We ran CCSD(T)//ωB97X-D3(BJ) on the gas-phase dissociative ionization e⁻ + Me2NNH2 → CH3NNH2⁺ + CH3 + 2 e⁻ (parent molecule: 1,1-dimethylhydrazine) and found that its thermochemical threshold energy at 0 K is 9.70 eV. We ran PBE0-D3(BJ)//ωB97X-D3(BJ) on e + VOCl3 → Cl + VOCl2+ + 2e (dissociative ionization, gas phase) (remark: not checked against measurements) and found that its thermochemical threshold energy at 0 K is 13.16 eV. When the gas-phase dissociative ionization e⁻ + TiCl3(O2CH) → TiCl2(O2CH) + Cl⁺ + 2 e⁻ is calculated with B2GP-PLYP-D3(BJ)//ωB97X-D3(BJ) (remark: not checked against measurements), the thermochemical threshold energy at 0 K is 16.27 eV. When the gas-phase dissociative electron attachment e⁻ + RhOI2 → RhOI + I⁻ is calculated with ωB97M-V//ωB97X-D3(BJ) (remark: not checked against measurements; unsure, as CCSD(T) disagrees), the thermochemical threshold energy at 0 K is -1.29 eV.